Simulation summary

L21 ZrCu2In(110) slab, t_film = 9.0 Å
functional: r2SCAN+SOC
N(E) within ~0.2 eV of EF: 0.470 states/eV per atom

HfSeTe [C2/m], freestanding sheet, 2 ML
functional: rVV10
N(E) within ~0.2 eV of EF: 0.132 states/eV per atom

Nb3B4 [Immm]
functional: r2SCAN+SOC
N(E) within ~0.2 eV of EF: 0.280 states/eV per atom

LaPtAuSi2 [P4/nmm], (100) surface, 8.6 Å film
functional: AM05
N(E) within ~0.2 eV of EF: 0.572 states/eV per atom